Task: estimate the r²SCAN+rVV10 result for HfO₂:(Sc,P) in the polar Pca2₁ phase, on 3.12% and 3.12% of cation sites respectively (zero external stress, random alloy modelled by one Hf₃₀ScPO₆₄ SQS).
Answer: ⟨Z*⟩ of Sc 3.99 e, ⟨Z*⟩ of Hf 5.19 e, ⟨Z*⟩ of P 4.14 e and ⟨Z*⟩ of O -2.56 e

Task: estimate the r²SCAN with semicore states result for a Zn atom (bonded to 4 O at 1.90 to 1.97 Å) in amorphous In-Ga-Zn oxide (In:Ga:Zn = 2:3:1) (defect-free, quenched sample 3) (remark: such values missed their lab check; a learned potential made the glass).
Answer: C_Q(⁶⁷Zn) 25.8 MHz

Q: What does r²SCAN ΔSCF give for the As-Cl pair (As_Te–Cl_Te) in cadmium(II) telluride (charge 0, atom: Cd with 1 As at 2.54 Å and 2 Te at 2.82 Å, 2.5 Å from the defect) (remark: such values missed their lab check, which had only other elements)?
A: The Cd 3d binding energy shift with respect to the pristine bulk is 0.01 eV, the initial-state contribution to the Cd 3d core-level shift relative to the perfect crystal is -0.05 eV and the ΔEB(Cd 3d) due to final-state effects (vs. the pristine host) is 0.06 eV.

Q: What does DD-PBE0 on HSE06 geometries give for Cd on Ga's site next to S on N's site in wurtzite GaN (P63mc) (charge +1, spin 1/2, about C1 symmetry, nucleus: S with 3 Ga at 2.22 to 2.24 Å and 1 Cd at 2.40 Å, part of the defect, 3.48 Å from the atom with the most spin) (remark: the isotropic part lacks core polarization)?
A: The isotropic ³³S hyperfine constant is -1.28 MHz and the ³³S anisotropic hf interaction constant b (A_parallel = a_iso + 2b) is 2.52 MHz.